orthorhombic TaCoRhPd in Pmmm, orthorhombic was studied in r²SCAN, where its elastic stiffness constant C11 equals 333 GPa, its elastic stiffness constant C12 equals 191 GPa, its elastic stiffness constant C13 equals 179 GPa, its elastic stiffness constant C22 equals 394 GPa, its elastic stiffness constant C23 equals 165 GPa and its elastic stiffness constant C33 equals 334 GPa.

Within r²SCAN, SrCaB12 in P4/mmm is found to have an elastic stiffness constant C11 of 444 GPa, an elastic stiffness constant C12 of 9.6 GPa, an elastic stiffness constant C13 of 9.5 GPa, an elastic stiffness constant C33 of 444 GPa, an elastic stiffness constant C44 of 60.9 GPa and an elastic stiffness constant C66 of 63.7 GPa.

Within r²SCAN+rVV10, monoclinic C14H18 in P2_1/c, monoclinic is found to have an elastic stiffness constant C11 of 19.1 GPa, an elastic stiffness constant C12 of 9.9 GPa, an elastic stiffness constant C13 of 7.7 GPa, an elastic stiffness constant C22 of 17.2 GPa, an elastic stiffness constant C23 of 7.1 GPa and an elastic stiffness constant C33 of 18.9 GPa.

triclinic (O2)PdF5 in P1, triclinic was studied in r²SCAN+rVV10, where its elastic stiffness constant C24 equals 5.1 GPa, its elastic stiffness constant C25 equals 0.0 GPa, its elastic stiffness constant C26 equals 0.0 GPa, its elastic stiffness constant C34 equals -0.8 GPa, its elastic stiffness constant C35 equals -0.6 GPa and its elastic stiffness constant C36 equals 0.4 GPa.

triclinic Fe2RuIr6 in P-1, triclinic was studied in r²SCAN, where its elastic stiffness constant C24 equals -1.9 GPa, its elastic stiffness constant C25 equals 12.9 GPa, its elastic stiffness constant C26 equals 1.1 GPa, its elastic stiffness constant C34 equals -6.9 GPa, its elastic stiffness constant C35 equals 2.4 GPa and its elastic stiffness constant C36 equals 0.1 GPa.

monoclinic Zn3Te2Se in Cc, monoclinic was studied in r²SCAN+rVV10, where its elastic stiffness constant C11 equals 98.8 GPa, its elastic stiffness constant C12 equals 39.1 GPa, its elastic stiffness constant C13 equals 32.3 GPa, its elastic stiffness constant C22 equals 98.4 GPa, its elastic stiffness constant C23 equals 32.6 GPa and its elastic stiffness constant C33 equals 105 GPa.

monoclinic C7H5CuN6S in P2_1/c, monoclinic was studied in r²SCAN+rVV10, where its elastic stiffness constant C46 equals -5.2 GPa.

Within r²SCAN+rVV10, monoclinic C10H8Br2CuN2 in C2/c, monoclinic is found to have an elastic stiffness constant C11 of 17.9 GPa, an elastic stiffness constant C12 of 6.4 GPa, an elastic stiffness constant C13 of 17.4 GPa, an elastic stiffness constant C22 of 52.7 GPa, an elastic stiffness constant C23 of 5.2 GPa and an elastic stiffness constant C33 of 24.7 GPa.

Within r²SCAN+rVV10, Ga4GeSb2Se in I-42m is found to have an elastic stiffness constant C11 of 89.4 GPa, an elastic stiffness constant C12 of 42.6 GPa, an elastic stiffness constant C13 of 41.1 GPa, an elastic stiffness constant C33 of 90.8 GPa, an elastic stiffness constant C44 of 43.6 GPa and an elastic stiffness constant C66 of 45.2 GPa.

tetragonal CaPdGaGe2 in I4mm, tetragonal was studied in r²SCAN, where its elastic stiffness constant C11 equals 118 GPa, its elastic stiffness constant C12 equals 50.8 GPa, its elastic stiffness constant C13 equals 68.0 GPa, its elastic stiffness constant C33 equals 122 GPa, its elastic stiffness constant C44 equals 21.4 GPa and its elastic stiffness constant C66 equals 24.5 GPa.

tetragonal Sc2Rh5ZnB2 in P4/mbm, tetragonal was studied in r²SCAN, where its elastic stiffness constant C11 equals 310 GPa, its elastic stiffness constant C12 equals 150 GPa, its elastic stiffness constant C13 equals 155 GPa, its elastic stiffness constant C33 equals 303 GPa, its elastic stiffness constant C44 equals 95.5 GPa and its elastic stiffness constant C66 equals 110 GPa.

Within r²SCAN+U+rVV10, triclinic titanium tribromide in P-1, triclinic is found to have an elastic stiffness constant C24 of 0.0 GPa, an elastic stiffness constant C25 of 1.4 GPa, an elastic stiffness constant C26 of 0.0 GPa, an elastic stiffness constant C34 of -0.1 GPa, an elastic stiffness constant C35 of -0.3 GPa and an elastic stiffness constant C36 of 0.1 GPa.

Within r²SCAN, orthorhombic Mn2Co in Pnma, orthorhombic is found to have an elastic stiffness constant C44 of 88.5 GPa, an elastic stiffness constant C55 of 17.2 GPa and an elastic stiffness constant C66 of 51.4 GPa.

tetragonal Y2Ir3PdGe4 in P-4m2, tetragonal was studied in r²SCAN, where its elastic stiffness constant C11 equals 211 GPa, its elastic stiffness constant C12 equals 110 GPa, its elastic stiffness constant C13 equals 147 GPa, its elastic stiffness constant C33 equals 232 GPa, its elastic stiffness constant C44 equals 54.1 GPa and its elastic stiffness constant C66 equals 31.9 GPa.

Within r²SCAN+rVV10, monoclinic NbS2Cl2 in C2/m, monoclinic is found to have an elastic stiffness constant C11 of 84.1 GPa, an elastic stiffness constant C12 of 39.8 GPa, an elastic stiffness constant C13 of 5.8 GPa, an elastic stiffness constant C22 of 112 GPa, an elastic stiffness constant C23 of 10.2 GPa and an elastic stiffness constant C33 of 30.2 GPa.

Within r²SCAN, trigonal Y3SeS2 in P-3m1, trigonal is found to have an elastic stiffness constant C11 of 150 GPa, an elastic stiffness constant C12 of 51.3 GPa, an elastic stiffness constant C13 of 78.6 GPa, an elastic stiffness constant C33 of 125 GPa, an elastic stiffness constant C44 of 73.8 GPa and an elastic stiffness constant C14 of 36.3 GPa.

Within r²SCAN, orthorhombic Co6Ni5Pt in Immm, orthorhombic is found to have an elastic stiffness constant C44 of 134 GPa, an elastic stiffness constant C55 of 189 GPa and an elastic stiffness constant C66 of 137 GPa.

monoclinic BaY2Si2S8 in Cc, monoclinic was studied in r²SCAN, where its elastic stiffness constant C46 equals 4.2 GPa.

Within r²SCAN, monoclinic Sr5Au2 in C2/c, monoclinic (remark: elastically unstable) is found to have an elastic stiffness constant C46 of -2.2 GPa.

orthorhombic SrMgGe3 in Cmcm, orthorhombic was studied in r²SCAN, where its elastic stiffness constant C44 equals 21.1 GPa, its elastic stiffness constant C55 equals 29.8 GPa and its elastic stiffness constant C66 equals 15.4 GPa.

Within r²SCAN+rVV10, BaTe2 in C2/m is found to have an elastic stiffness constant C44 of 9.0 GPa, an elastic stiffness constant C55 of 19.6 GPa, an elastic stiffness constant C66 of 16.3 GPa, an elastic stiffness constant C15 of 7.1 GPa, an elastic stiffness constant C25 of 5.9 GPa and an elastic stiffness constant C35 of -21.9 GPa.

Within r²SCAN, HgBeS2 in Cm is found to have an elastic stiffness constant C44 of 39.7 GPa, an elastic stiffness constant C55 of 33.3 GPa, an elastic stiffness constant C66 of 23.6 GPa, an elastic stiffness constant C15 of 0.5 GPa, an elastic stiffness constant C25 of 5.9 GPa and an elastic stiffness constant C35 of -12.1 GPa.

monoclinic Sr2VO4 in P2_1/c, monoclinic was studied in r²SCAN+U, where its elastic stiffness constant C11 equals 150 GPa, its elastic stiffness constant C12 equals 50.3 GPa, its elastic stiffness constant C13 equals 59.6 GPa, its elastic stiffness constant C22 equals 176 GPa, its elastic stiffness constant C23 equals 54.0 GPa and its elastic stiffness constant C33 equals 131 GPa.

monoclinic C10H8Cl2N2S2Sn in C2/c, monoclinic was studied in r²SCAN+rVV10, where its elastic stiffness constant C46 equals -4.0 GPa.

Within r²SCAN, monoclinic CaUMo4O16 in P2/c, monoclinic is found to have an elastic stiffness constant C11 of 117 GPa, an elastic stiffness constant C12 of 27.4 GPa, an elastic stiffness constant C13 of 32.7 GPa, an elastic stiffness constant C22 of 162 GPa, an elastic stiffness constant C23 of 86.1 GPa and an elastic stiffness constant C33 of 219 GPa.

triclinic CaCrP2O7 in P-1, triclinic was studied in r²SCAN+U, where its elastic stiffness constant C45 equals -2.8 GPa, its elastic stiffness constant C46 equals 6.4 GPa and its elastic stiffness constant C56 equals 2.8 GPa.

monoclinic C2H7BaO8P in P2_1/c, monoclinic was studied in r²SCAN+rVV10, where its elastic stiffness constant C46 equals 2.3 GPa.

Within r²SCAN, cubic ZrVZn4 in F-43m, cubic is found to have an elastic stiffness constant C11 of 207 GPa, an elastic stiffness constant C12 of 69.9 GPa and an elastic stiffness constant C44 of 70.9 GPa.

trigonal Mg2Ir3Sb in P-3m1, trigonal was studied in r²SCAN, where its elastic stiffness constant C11 equals 307 GPa, its elastic stiffness constant C12 equals 128 GPa, its elastic stiffness constant C13 equals 113 GPa, its elastic stiffness constant C33 equals 338 GPa, its elastic stiffness constant C44 equals 57.3 GPa and its elastic stiffness constant C14 equals -33.8 GPa.

Within r²SCAN, tetragonal NiCu4Zn4 in I4/mmm, tetragonal is found to have an elastic stiffness constant C11 of 230 GPa, an elastic stiffness constant C12 of 62.6 GPa, an elastic stiffness constant C13 of 119 GPa, an elastic stiffness constant C33 of 175 GPa, an elastic stiffness constant C44 of 73.1 GPa and an elastic stiffness constant C66 of 15.8 GPa.

YCu11Ga in C2/m was studied in r²SCAN, where its elastic stiffness constant C44 equals 73.5 GPa, its elastic stiffness constant C55 equals 39.6 GPa, its elastic stiffness constant C66 equals 42.5 GPa, its elastic stiffness constant C15 equals -4.1 GPa, its elastic stiffness constant C25 equals -2.3 GPa and its elastic stiffness constant C35 equals 1.4 GPa.

cubic V6RhCu in Pm-3, cubic was studied in r²SCAN, where its elastic stiffness constant C11 equals 394 GPa, its elastic stiffness constant C12 equals 125 GPa and its elastic stiffness constant C44 equals 78.3 GPa.